Calculated properties

Formula & Symmetry & Theory & Re(ε) at 633 nm & Imaginary relative permittivity (2nk) at 633 nm \\
\hline
Sc2MgPt2 & Immm & r²SCAN & -1.8 & 14 \\
Ba2CuN2 & I4/mmm & r²SCAN & 3.5 & 1.9 \\
Zr2Ti3S2 & C2/m & r²SCAN & 0.37 & 24 \\
YIr4In & F-43m & r²SCAN & -9.4 & 52 \\
Fe2MnSb & Fm-3m & r²SCAN & 4.1 & 20 \\
Ba3Al2Sn2 & Immm & r²SCAN & 7.4 & 14 \\
Ti2CrCoRh2Al2 & P-4m2 & r²SCAN & 15 & 24 \\
InGe2SbTe5 & P3m1 & r²SCAN+rVV10 & 15 & 32 \\
AgZnAl2 & R3m & r²SCAN & -37 & 30 \\
Hf4MoGe3 & I4/mcm & r²SCAN & 3.5 & 17 \\
Sc3Pt4Zn4 & Immm & r²SCAN & -8.0 & 20 \\
YMg4Ni2 & P42/mnm & r²SCAN & -5.9 & 19 \\